Computed values

Q: What does LAK on r2SCAN geometries give for a Ga atom (bonded to 4 O; 3.83 Å from the defect) at interstitial H (charge -1; as a hydroxyl; nearest metals Ga at 2.4 Å, Zn at 2.6 Å, Ga at 2.6 Å, In at 2.7 Å and In at 2.9 Å) in amorphous InGaZnO4 (cooled at 3 K/ps) (remark: such values missed their lab check; a learned potential made the glass; metals trap two of the electrons, and in HSE06 such forms are almost never as stable as charge +1; includes a lasting rearrangement of the glass)?
A: The ⁷¹Ga quadrupolar coupling constant C_Q is 21.7 MHz.

Task: estimate the HSE06 on r2SCAN geometries result for an In atom (neighbours O at 2.07, 2.09, 2.11 and 2.18 Å; nearest metal Zn at 3.25 Å; 2.33 Å from the defect) at an O vacancy (charge +1; the missing O was bonded to 1 In, 1 Ga and 1 Zn; nearest metals Ga at 1.7 Å, In at 2.3 Å, Zn at 2.4 Å, In at 2.9 Å and Zn at 3.2 Å) in amorphous In-Ga-Zn-O (In:Ga:Zn = 4:2:3) (remark: not checked against measurements; a learned potential made the glass; it may ionize in a larger cell; this method's Ga and In couplings were 30 to 70% too small in two measured radicals; the isotropic part lacks core polarization; this form is never the stable one in HSE06).
Answer: isotropic ¹¹⁵In HFCC 302 MHz, ¹¹⁵In hyperfine interaction along the principal axis of weakest coupling 287 MHz, A<sub>mid</sub>(¹¹⁵In) (hyperfine principal value of intermediate magnitude) 288 MHz and strongest principal hyperfine coupling to the indium-115 nucleus 332 MHz

Q: What does HSE06 ΔSCF on r2SCAN+rVV10 geometries give for a surface Ge atom (bonded to 3 Ge, and to O of the adsorbate; 3.3 Å below the adsorbate-free surface's top heavy atom) beside reacted O2 (split into 2 × O (on Ge)) on Ge(100)-p(2×2) (clean, buckled dimers) (coverage = 0.78/nm2) (remark: a 3p hole stands in for the 3d one; other products may be lower)?
A: The Ge 3d5/2 XPS peak position on a binding-energy scale zeroed at the adsorbate-free surface's vacuum level and calibrated with one measured line is 34.33 eV and the ΔE<sub>B</sub>(Ge 3d5/2) relative to the substrate line is 0.51 eV.

Task: estimate the DFT (PBEsol) result for an α-In2Se3-type monolayer of Ga2S3 (at -1% biaxial strain, in a form with sixfold metals and the middle anion centred (AbCaB), on the polar form's lattice) (remark: not checked against measurements).
Answer: total energy minus that of the polar structure 295.10 meV per 5-atom cell

Task: estimate the binary-encounter-Bethe (BEB) theory on Hartree-Fock orbitals with an ωB97M-V threshold result for gaseous Nb(NtBu)(NEt2)2 (name: (tert-butylimido)bis(diethylamido)niobium) (remark: not checked against measurements; Hartree-Fock's electronic state may differ from DFT's).
Answer: peak electron-impact total ionization cross section (TICS) 43.1 Å² and electron impact energy at maximum σ<sub>ion</sub> 76 eV

Q: What does ωB97M-V//ωB97X-D3(BJ) give for the gas-phase ion-pair formation e⁻ + SiF(NMe2)3 → Si(NMe2)3⁺ + F⁻ + e⁻ (remark: not checked against measurements)?
A: The thermochemical reaction threshold ΔE(0 K) is 8.52 eV.

Task: estimate the RPBE//r2SCAN+rVV10 result for the reaction O-SiMe3* + Hf(NEtMe)4 → O-Hf(NEtMe)3* + SiMe3(NEtMe) (inhibitor's displacement; following O-H* + SiMe3(NMe2) → O-SiMe3* + HNMe2; the grafted Si is bonded to one O of the surface) on α-cristobalite SiO<sub>2</sub>(101) surface with a single-silanol density of 4.9 nm⁻² (cell cross-section 1.63 nm² parallel to the surface) (remark: not checked against measurements; a higher saddle may lie on the way).
Answer: activation energy with respect to the adsorbed reactant 3.63 eV and ΔE<sub>TS</sub> with reactants at infinite separation as reference 4.39 eV

Q: What does LAK on r2SCAN geometries give for an In atom (with a share of the trapped electrons; neighbours O at 2.15, 2.15 and 2.15 Å; nearest metal Ga at 2.67 Å; 2.5 Å from the defect) at interstitial H (charge -1; as a hydroxyl; nearest metals Ga at 2.4 Å, In at 2.5 Å, Ga at 3.0 Å, In at 3.3 Å and Ga at 3.3 Å) in amorphous In-Ga-Zn oxide (In:Ga:Zn = 1:2:1) (remark: such values missed their lab check, which had only other elements; a learned potential made the glass; metals trap two of the electrons, and in HSE06 such forms are almost never as stable as charge +1; includes a lasting rearrangement of the glass; the sign means little, as η is near 1)?
A: The ¹¹⁵In NQCC (C_Q) is -371 MHz and the asymmetry η<sub>Q</sub> of the quadrupole coupling tensor is 0.90.

Task: estimate the r2SCAN + Landauer transport result for the (1 1 10)/[1-10] STGB in C11b WSi<sub>2</sub> (remark: this method missed its lab check on pure metals' clean boundaries; sensitive to the cell, as the crystal has few channels; may not be converged).
Answer: area-normalized resistance 8.83 fΩ m², average reflection probability R 56.7 % and Landauer conductance per unit area 0.06419 ×10¹⁵ S/m²

Q: What does PBEsol with a finer k-mesh on r2SCAN+rVV10 geometries give for an MFM capacitor of tetragonal (P4mm) KNbO<sub>3</sub> (001) with its TiN(001) top and bottom electrodes shorted (17 cation planes thick, ending in NbO2, rock-salt TiN strained to fit the film, abrupt single-domain model) (remark: the same calculation in HSE06 missed its lab check; the electrode is strained by up to 6.0%; sensitive to the k-mesh; carriers spilled into the film in r2SCAN+rVV10, so barriers and fields reflect a pinned band edge, not the interface)?
A: The φ<sub>Bn</sub> at the interface where P points from the electrode into the film is -0.26 eV, the electron SBH at the interface on the head side of the polarization vector is -0.33 eV, the hole barrier height for polarization directed away from the interface is 1.80 eV and the φ<sub>Bp</sub> at the interface where P points from the film into the electrode is 1.88 eV.

Task: estimate the optB88-vdW//r2SCAN+rVV10 result for tetrakis(dimethylamido)hafnium adsorbed on a full inhibitor layer of 3-hexyne (bound by hexyne → C6H9* + ½ H2; 2.8 per nm²) on bare TiN(100) (1.78 nm² cell) (remark: not checked against measurements; its electronic state is in doubt).
Answer: adsorption energy of the intact molecule, negative when bound -0.92 eV

Task: estimate the ωB97M-V//PBE0-D3(BJ) result for gaseous Co(hfac)3 (hfac: hexafluoroacetylacetonato).
Answer: ground-spin-state multiplicity 1

Task: estimate the r2SCAN+rVV10 result for the reaction HfCp2Cl2 → C10H9Cl2Hf* + H* (by C-H scission; HfCp2Cl2 = dichlorobis(cyclopentadienyl)hafnium) at a full inhibitor layer of acetic acid (bound by AcOH → C2H3O2* + ½ H2; 7.4 per nm²), less one molecule per cell, on bare W(110) (1.48 nm² cell) (remark: not checked against measurements; from a constrained structure, not a true saddle).
Answer: ΔE‡ relative to the separated reactants 3.82 eV, energy barrier with respect to the adsorbed state 4.26 eV and E<sub>TS</sub>(inhibited) − E<sub>TS</sub>(uninhibited), each at its best site 6.15 eV

Task: estimate the HSE06 hybrid DFT result for a Si dangling bond (backed by two O and one Si) with added OH near the interface of SiO2 on Si0.75Ge0.25(110) strained to Si (1.4 Å into the amorphous SiO2 from interface 1) (remark: one site in one model; shallow levels aren't counted; a lower structure may be missing).
Answer: equilibrium defect charge state across the full band gap of Si<sub>0.75</sub>Ge<sub>0.25</sub> 0.00 e

Q: What does r2SCAN+rVV10 give for the (100) surface of Pt?
A: The surface d-band centre of Pt, referenced to the Fermi energy is -2.22 eV.

Q: What does one-shot HSE06 on r2SCAN+rVV10 orbitals and geometries give for a free-standing (100) slab of cubic (Fm-3m) ZrO<sub>2</sub> with 8 cation layers (bare slab, symmetry preserved) (remark: not checked against measurements; keeps its phase only while its symmetry is held)?
A: The surface energy γ (mean of both faces) is 2.29 J/m2 and the excess energy over the monoclinic bulk crystal (space group P21/c) is 634.5 meV per cation.

Task: estimate the ωB97M-V with measured sublimation enthalpies and rev-vdW-DF2's formation energy of the solid result for the reaction Co(Me-amd)2(g) + 4 SiH3Cl(g) → CoSi2(s) + HMe-amd(g) + CH3NCNCH3(g) + 2 SiCl2(g) + 1/2 C2H4(g) + 6 H2(g) (HMe-amd: N,N'-dimethylacetamidine, Me-amd: N,N'-dimethylacetamidinate) (remark: this method missed its lab check).
Answer: reaction enthalpy ΔH at T = 298 K 1.55 eV

Q: What does HSE06 on r2SCAN+rVV10 geometries give for ZrO<sub>2</sub> (polar orthorhombic, Pca2_1) co-doped with Y on 6.25% and Si on 3.12% of cation sites, with charge-compensating vacancies on 1.56% of the O sublattice (zero stress, one Zr<sub>29</sub>Y<sub>2</sub>SiO<sub>63</sub> SQS supercell, best unconstrained minimum-energy path found for switching 32 f.u.) (remark: not checked against measurements; its saddle is one of uniform reversal)?
A: The energy barrier for polarization reversal is 38.4 meV per formula unit.

Task: estimate the PBE0-D3(BJ)//ωB97X-D3(BJ) result for the gas-phase dissociative ionization e⁻ + SbO2 → SbO + O⁺ + 2 e⁻ (remark: not checked against measurements).
Answer: thermochemical reaction threshold ΔE(0 K) 16.87 eV

Task: estimate the rev-vdW-DF2 result for RhO(cod) adsorbed on Rh(211) (cod: 1,5-cyclooctadiene).
Answer: shortest rhodium-rhodium bond from adsorbate to surface 2.72 angstrom, closest O(ads)–Rh(surf) contact 1.95 angstrom, longest Rh-C bond length in the adsorbate 2.21 angstrom, longest carbon-carbon bond length in the adsorbate 1.54 angstrom and d_Rh–O of the adsorbed species 2.13 angstrom

Q: What does rev-vdW-DF2 give for Te on S's site in free-standing monolayer 1T-SnS2 (remark: a further charge may be stable)?
A: The stable defect charge q (E<sub>F</sub> = midgap) is 0.00 e.

Task: estimate the PBE0-D3(BJ) result for the gas-phase reaction Zr(OiPr)4 + NH3 → Zr(NH2)(OiPr)3 + iPrOH (remark: not checked against measurements).
Answer: ΔH(298 K) of reaction 78.1 kJ/mol and reaction entropy at 298 K and 1 bar 33 J/(mol K)

Task: estimate the PBEsol + Boltzmann transport with a constant mean free path result for BaCu<sub>2</sub>P<sub>4</sub> in Fddd, No. 70 (structure optimized with r2SCAN, axes chosen so that c > b > a) (remark: the same calculation in r2SCAN missed its lab check).
Answer: ordinary low-field Hall coefficient R<sub>H</sub> for B ∥ a at 295 K (negative for electrons) 2.78 ×10⁻¹⁰ m³/C, weak-field ordinary Hall coefficient at 295 K with the magnetic field along the b axis -0.093 ×10⁻¹⁰ m³/C, low-field ordinary Hall coefficient R<sub>H</sub> at 295 K for B ∥ c 19.8 ×10⁻¹⁰ m³/C and directionally averaged low-field Hall coefficient R<sub>0</sub> at T = 295 K 7.51 ×10⁻¹⁰ m³/C

Q: What does transition-state theory on optB88-vdW//r2SCAN+rVV10 give for the reaction Si-H* + MoOCl4 → Si-Cl* + MoHOCl3 on 4H-SiC(0001), with one H on each top Si atom (0.98 nm² cell, gas at 10 Pa) (remark: r2SCAN+rVV10 missed its lab check on sticking probabilities; an electron probably moves on adsorption; on the hexagonally stacked one of this polytype's two terraces; with estimated vibrations)?
A: The log10 of the net rate per site in s⁻¹ at 150 °C, ignoring competing reactions is -16.5, the log10 of the net rate per site in s⁻¹ at 250 °C, ignoring competing reactions is -13.4, the log10 of the net rate per site in s⁻¹ at 350 °C, ignoring competing reactions is -11.3 and the log10 of the net rate per site in s⁻¹ at 450 °C, ignoring competing reactions is -9.8.